Calculated properties

MgO (Fm-3m), Na on Mg's site, charge 0, spin 1/2, about Cs symmetry, nucleus: Na with 6 O at 2.17 to 2.23 Å, part of the defect, 2.23 Å from the atom with the most spin
functional: PBEsol on HSE06 geometries
remark: HSE06, which gave the structure, may spread the hole too far; its structure isn't quite that of the measured centre; the isotropic part lacks core polarization
a_iso(²³Na): -5.64 MHz
b(²³Na) [A∥ = a + 2b]: 1.94 MHz

β-Si3N4(0001) with 6.0 OH and 6.0 NH per nm², etch step (*N)2(*NH)Si(OH) + HF(g) + NH3(g) → (*N)2(*NH)SiF + H2O(g) + NH3(g) (HF replacing OH, with NH3 as the proton's relay), 1.50 nm² cell
functional: r²SCAN+rVV10
remark: this method missed its lab check on barriers; a higher saddle may lie on the way; a lower path may exist; the saddle covers only a later part of the step; the surface is metastable, as it has a lower form
saddle-point energy relative to the separated-reactant asymptote: -0.09 eV

V_Si near the interface of SiO2 on a strain-relaxed Si0.5Ge0.5(001) substrate, 0.8 Å into the Si0.5Ge0.5 from interface 2, at a site bonded to 1 Ge + 2 O + 1 Si
functional: HISS
remark: one site in one model; the defect moves or rebonds away from this site; includes a wider rearrangement of the stack; the same calculation in HSE06 missed its lab check
Hubbard U of the defect level, U_eff, with q = 0 as the middle charge state: 0.36 eV

amorphous 4:1:1 indium-gallium-zinc oxide, In atom (bonded to 6 O; 3.50 Å from the defect) at an O vacancy with one H 3.2 Å away (charge -1; as H on metal; the missing O was bonded to 2 In, 1 Ga and 1 Zn; the metals nearest to the vacant site are Ga at 1.5 Å, In at 1.9 Å, In at 2.1 Å, Ga at 3.7 Å and In at 3.8 Å)
functional: DFT (r2SCAN)
remark: not checked against measurements; a learned potential made the glass; it may ionize in a larger cell; metals trap two of the electrons, and in HSE06 such forms are almost never as stable as charge +1; includes a lasting rearrangement of the glass; without the cell's charged background, about 0.2 eV higher per unit of positive charge; with the core hole its sign may differ
initial-state In 1s binding energy relative to the average for indium in the defect-free film: -0.33 eV
initial-state In 1s core-level binding energy shift relative to the same atom in the defect-free structure: 0.11 eV